First-principles data

1. K3Ta2TcO8F (Cmmm): r2SCAN ρ 6.32 g cm⁻³, energy relative to the most stable decomposition products 63 meV atom⁻¹, atomization energy per atom 5.83 eV atom⁻¹
2. CdMn2S3 (Cc): r2SCAN ρ 3.89 g cm⁻³, energy relative to the most stable decomposition products 9 meV atom⁻¹, atomization energy per atom 3.74 eV atom⁻¹
3. NiW₂O₇ (Cc): r²SCAN+U+rVV10 magnetic moment per atom 0.0 μB per atom
4. ZnFe5O8 (F-43m): r²SCAN+U ρ 5.16 g cm⁻³, energy relative to the most stable decomposition products 8 meV atom⁻¹
5. BaRu₂O₅ (P1̄): r2SCAN ρ 6.54 g cm⁻³, energy relative to the most stable decomposition products 34 meV atom⁻¹, atomization energy per atom 5.30 eV atom⁻¹
6. Mn₂VS₄ (P1̄): r²SCAN+rVV10 maximum local magnetic moment 3.63 μB, μ_0M_s 0.00 T, abs((N_↑ − N_↓)/(N_↑ + N_↓)) at EF 0.00 %, energy gain of the FM state over the most stable alternative spin configuration -40 meV per magnetic atom
7. FeTiN (P4/nmm), double counting: fixed, bands: r2scan, kelvin: 600: r²SCAN+DMFT at 600 K with a fixed double counting, paramagnetic DMFT spectral gap in the paramagnetic state 0.0 eV, maximum persistent local moment μ_loc (one Cartesian component, paramagnetic DMFT) 1.42 μB, largest unscreened (instantaneous) local moment along one axis within DMFT 2.18 μB
8. K₂NiAs₂ (Cmcm), (0 1 0) facet, NM calculation: r2SCAN ionization potential 1.3 eV
9. In₁₀SnS₁₄ (Pm): r²SCAN+rVV10 average volume per atom 23 Å³ per atom
10. K2SrTc2O5F2 (P21/m): r2SCAN ρ 4.42 g cm⁻³, energy relative to the most stable decomposition products 63 meV atom⁻¹, atomization energy per atom 5.01 eV atom⁻¹
11. palladium(II) disulfate (PdS₂O₇) (P4̄n2): vdW-DF-cx formation energy -1.0 eV atom⁻¹
12. pyrochlore cadmium pyroantimonate: G0W0 from r²SCAN, before the exciton calculated QP gap Eg (G₀W₀, no e–h interaction) 2.62 eV
13. CsNdHgTe₃ (Cmcm), (0 1 0) facet: r²SCAN+rVV10 surface energy σ 0.3 J m-2
14. Ag₂OF (P2/m): r2SCAN density of states at the Fermi level 0.08 per eV per atom
15. ScZrTa₃C₅ (R3m): r2SCAN bulk modulus 277 GPa
16. MnFeSbO₆ (P2₁/c): r²SCAN+U formation energy -1.7 eV atom⁻¹